Task: estimate the r2SCAN on HSE06 geometries result for platinum at the gallium position in indium gallium zinc oxide InGaZnO4 in P2/m (Ga and Zn ordered in rows, charge 0, spin 1/2, about Cs symmetry, nucleus: Pt with 5 O at 2.02 to 2.18 Å, part of the defect and with the most spin).
Answer: Voronoi spin population of the atom 0.573 electrons